{"compound": "bare Si(001)-(2×1) surface with rebonded SB steps", "system": "reaction SiH2Cl2(g) → SiHCl2* + H* (dissociative adsorption) at the two atoms of the upper terrace's last dimer (bare Si and bare Si), periodic surface cell, 4.73 nm²", "method": "rev-vdW-DF2//r2SCAN+rVV10", "remark": "r2SCAN+rVV10 missed its lab check on barriers; the steps were kept buckled, though a level form with spins is lower in some methods", "forward reaction barrier from the adsorbed state [eV]": 0.41, "ΔE‡ measured from the infinitely separated reactants [eV]": -0.09, "activation energy of the reverse reaction [eV]": 1.94, "Ea,overall (largest energy increase from any state to a later one) [eV]": 0.41}
{"compound": "F-covered α-cristobalite SiO2(101), 4.9 F per nm²", "system": "ligand transfer F* + NbCl5 → Cl* + NbFCl4, which hands Cl to a top Si atom (originally bonded to 3 O and 1 F), 1.63 nm^2 surface supercell", "method": "ωB97M-V//r2SCAN+rVV10 with a CCSD(T) cluster correction", "remark": "r2SCAN+rVV10 missed its lab check on barriers; a higher saddle may lie on the way", "intrinsic barrier from the adsorbed state [eV]": 1.14, "relative energy of the transition state, with the separated reactants as zero [eV]": 0.69, "reverse activation barrier relative to the adsorbed products [eV]": 0.75, "largest cumulative energy rise from any state to a later one on the reaction and desorption pathway [eV]": 1.14}
{"compound": "HfO2 with an amorphous structure", "system": "reaction Hf-O + CH3OH → Hf-OCH3 + H-O of one molecule with one Hf-O bond, reaction at one typical 2.17 Å bond, where the attacked Hf has 7 O ligands and the departing O binds 4 Hf at 101°, 106° and 130° to that bond", "method": "r2SCAN on r2SCAN+rVV10 geometries", "remark": "barely checked against measurements; a learned potential made the glass; other bonds change too; probably about 0.2 eV too low, to judge by coupled cluster on molecules; the search is unsure in glasses with a metal; the attacked bond doesn't fully break; a higher saddle may lie on the way", "E_act with respect to the molecule's most favorable state next to the bond [eV]": 1.04}
{"compound": "H-covered (000-1) surface of the 4H polytype of SiC, with bilayer steps", "system": "reaction H* + H* → H2(g) (recombinative desorption) at two neighbouring atoms of a step's edge (Si-H and Si-H), periodic surface cell, 2.62 nm²", "method": "rev-vdW-DF2//r2SCAN+rVV10", "remark": "r2SCAN+rVV10 missed its lab check on barriers; a spin crossing wasn't calculated", "activation energy Ea [eV]": 2.96, "Ea,rev (from adsorbed products) [eV]": -0.05, "max(Ej − Ei) over all states i and later states j of the reaction path, including the desorbed state [eV]": 3.07}
{"compound": "H-covered Si(001)-2×1, with its top three layers of Ge", "system": "reaction H* + H* → H2(g) (recombinative desorption) at neighbouring atoms of two dimers in one row (Ge-H and Ge-H), 2.36 nm² cell", "method": "r2SCAN+rVV10", "remark": "this method missed its lab check on barriers; no saddle was found", "activation energy Ea [eV]": 1.69}
{"compound": "non-crystalline Si3N4 with 4.3 surface NH2 and 4.3 surface NH per square nanometer", "system": "reaction RuO4 → RuO4* (in which the surface's Si-N bond parts), simulation cell cross-section 1.16 nm²", "method": "r2SCAN+rVV10", "remark": "this method missed its lab check on barriers; an electron probably moves on adsorption; an unconfirmed saddle; its edge-sharing tetrahedra may be unusually reactive; its electronic state is in doubt; one patch of a glass that a learned potential made; the slab has a lower form", "transition-state energy relative to the adsorbed state [eV]": 1.43}
{"compound": "otherwise H-covered Ge(001)-2×1, strained by −3.0% in its plane", "system": "reaction B2H6(g) → BH3* + BH3(g) (dissociative adsorption) at the two atoms of one dimer (bare Ge and bare Ge), 2.41 nm² cell", "method": "rev-vdW-DF2//r2SCAN+rVV10", "remark": "r2SCAN+rVV10 missed its lab check on barriers; a lower path may exist; no saddle was found", "forward reaction barrier from the adsorbed state [eV]": 1.40, "max(Ej − Ei) over all states i and later states j of the reaction path, including the desorbed state [eV]": 1.40}
{"compound": "a-Al2O3 with an OH site density of 7.2 sites/nm²", "system": "reaction O-[C3H9Si]* + Mo(NtBu)2(NMe2)2 → O-Mo(NtBu)2(NMe2)* + [C3H9Si]NMe2 (Mo(NtBu)2(NMe2)2 = bis(tert-butylimido)bis(dimethylamido)molybdenum) at a full inhibitor layer of (dimethylamino)trimethylsilane (bound by SiMe3(NMe2) + H* → SiC3H9* + C2H7N; 2.7 per nm²), simulation cell cross-section 1.11 nm²", "method": "ωB97M-V//r2SCAN+rVV10", "remark": "not checked against measurements; crowded by its periodic images; one patch of a glass that a learned potential made; the slab has a lower form", "transition-state energy relative to the adsorbed state [eV]": 2.11}
{"compound": "Mo(110) with a half-monolayer (2×1) array of O adatoms in 3-fold hollow positions", "system": "reaction AlMe3 → AlMe2* + Me* (dissociative adsorption), periodic surface cell, 1.12 nm²", "method": "r2SCAN+rVV10", "remark": "this method missed its lab check on barriers; no saddle was found; the barrier from the intact adsorbed state is unknown", "E_act, measured from the start of the reaction coordinate [eV]": 0.00}